{"formula": "ZrTiCl₅F", "sg": "I4mm", "xc": "SevenNet-l3i5 (machine-learned potential)", "remark": "not the ground state", "volume [Å³/atom]": 28.3}